Computed values

interstitial H in amorphous In-Sn oxide (In:Sn = 5:1), mean over sites by HSE06 (relaxed in HSE06) (remark: a learned potential made the glass; not checked against measurements) -> minimum single-hop proton migration barrier to another O, q = +1 0.64 eV
4H-carborundum (P6$_{3}$mc, no. 186), cadmium-for-silicon substitution, 4H polytype, charge 0, spin 1, on the hexagonal site of Si, about Cs symmetry, nucleus: Si with 4 C at 1.85 to 1.89 Å, 1.85 Å from the atom with the most spin, mean of 2 alike by DD-PBE0 on HSE06 geometries -> net unpaired spin inside the atomic Voronoi polyhedron 0.010 electrons
H elimination from adsorbed cyclo[C(CH$_{3}$)(SiH$_{3}$)CHCHCHCH] to cyclo[C(CH$_{3}$)(SiH$_{2}$)CHCHCHCH]* and H* on the ZrSi$_{2}$(021) surface terminated by Si (axes c < a < b) by harmonic transition-state theory on RPBE//rev-vdW-DF2 -> lg(k$_{rev}$/s⁻¹) at 300 °C, site-normalised, unit coverages 3.2, common logarithm of the reaction probability per molecule striking the surface from the gas at 300 °C -10.2
zircon-type hafnium(IV) silicate, gold in an interstitial position by r²SCAN (remark: this charge state isn't settled) -> shortest Au–Si bond length, q = -3 2.35 Å, shortest Au–Si bond length, q = -4 2.35 Å, shortest Au–Si bond length, q = -5 2.35 Å